Computed values

* rhombohedral TlCd(NO2)3 in R3, Cl(O), 9b position, fractional coordinates 0.0, 0.77, 0.29, equilibrated with the material's decomposition products: r²SCAN with HSE06 band edges formation energy (EF = Eg/2) 2.08 eV
* monoclinic RbAuBr4 in P2_1/c, F(Br), position 4e, fractional coordinates 0.11, 0.01, 0.38, with the crystal's decomposition phases as atomic reservoirs: r²SCAN+rVV10 with HSE06 band edges formation energy (EF = Eg/2) 0.20 eV
* YSc2In3Se6 in C2/m, Y on Sc's site, in the growth that favours it most: r²SCAN+rVV10 with HSE06 band edges formation energy (EF = Eg/2) 0.02 eV
* anti-Ruddlesden–Popper Ca4Bi2O, V(O), at the defect's most favorable μ limit: r²SCAN+rVV10 with HSE06 band edges (remark: further charges may be stable) formation energy (EF = Eg/2) 0.04 eV
* tetragonal AgMg2AlSe4 in I-42m, Al(Mg), at the defect's most favorable μ limit: r²SCAN+rVV10 with HSE06 band edges formation energy (EF = Eg/2) 0.36 eV
* rhombohedral RhGeTe3 in R-3, Sb(Te), at the defect's most favorable μ limit: r²SCAN+rVV10 with HSE06 band edges formation energy (EF = Eg/2) 1.00 eV
* YAB (YAl3(BO3)4), V(O), 18f site at (0.03, 0.82, 0.19), most favorable growth conditions for the defect: r²SCAN with HSE06 band edges (remark: further charges may be stable) formation energy (EF = Eg/2) 1.80 eV
* monoclinic Be2Sn2As3P in C2, V(Sn), at the defect's most favorable μ limit: r²SCAN with HSE06 band edges formation energy (EF = Eg/2) 2.06 eV
* tetragonal Cd3SiO5 in P4/nmm, Li(Cd), 4d (0, 0, 0), growth limit minimizing the defect's ΔHf: r²SCAN with HSE06 band edges (remark: further charges may be stable) formation energy (EF = Eg/2) 1.51 eV
* monoclinic BaMo3O10 in P2_1/c, Mn(Mo), Wyckoff position 4e (0.35, 0.63, 0.41), at the chemical potential limit most favorable to the defect: r²SCAN with HSE06 band edges (remark: further charges may be stable) formation energy (EF = Eg/2) 2.75 eV
* tetragonal Mg2HgZnS4 in I-42m, Zn(Mg), at the defect's most favorable μ limit: r²SCAN with HSE06 band edges (remark: further charges may be stable) formation energy (EF = Eg/2) 0.02 eV
* orthorhombic CaGa2O4 in Pna2_1, V(Ga), 4a site at x = 0.15, y = 0.24, z = 0.35, growth conditions giving the lowest defect formation energy: r²SCAN with HSE06 band edges (remark: further charges may be stable) formation energy (EF = Eg/2) 4.82 eV
* SrTiO3 in P4mm, Sr vacancy, in the growth that favours it most: r²SCAN with HSE06 band edges (remark: By its imaginary polar vibration the perfect crystal would distort at 0 K, and these numbers are for the undistorted form) formation energy (EF = Eg/2) 1.08 eV
* clinoenstatite (MgSiO3) in P2_1/c, V(O), Wyckoff position 4e (0.39, 0.22, 0.51), at the chemical potential limit most favorable to the defect: r²SCAN with HSE06 band edges (remark: further charges may be stable) formation energy (EF = Eg/2) 1.35 eV
* rocksalt PbTe in Fm-3m, Pb(i), at the defect's most favorable μ limit: r²SCAN+rVV10 with HSE06 band edges (remark: further charges may be stable) formation energy (EF = Eg/2) 1.71 eV
* monoclinic La3SbO3 in C2/m, Zr(La), 4i site at (0.13, 0, 0.9), under the growth conditions most favorable for the defect: r²SCAN with HSE06 band edges (remark: further charges may be stable) formation energy (EF = Eg/2) 1.19 eV